Calculated properties

MgSe8Zn7 (F-43m, no. 216), point defect B_Mg, an ordered alloy by r2SCAN -> B–Se nearest-neighbour bond length for charge +1 2.13 angstrom, off-centre displacement of the B atom at charge +1 0.01 angstrom